First-principles data

Formula	Space group	Theory	Remark	Result
MnPtO3	No. 148	PBEsol	doubtful	directional harmonic mean hole mass ⟨1/mh*⟩⁻¹ 1.662 m0
Pb2TeSe	P4mm	vdW-DF-cx	-	N(E) within ~0.4 eV of EF 0.306 states/eV per atom
Cd2Zn4Se3S3	P1	PBEsol	-	volume per atom 22.4 Å³ per atom
SnSSe	No. 3	LDA	-	volume per atom 26.2 Å³ per atom